First-principles data

GeSi2 (Cm), -0.75% uniaxial strain along [001] by LDA => directionally averaged hole effective mass (harmonic mean) 0.183 m0